A 2D slab of PdPtBrCl3 was studied in SevenNet-0 (machine-learned potential) (remark: doubtful: it relaxed to a cell whose proportions differ from the given one's by over 8%), where its energy of mixing from PdPtCl4 and PdPtBr4 as such sheets equals -3.432 meV/atom.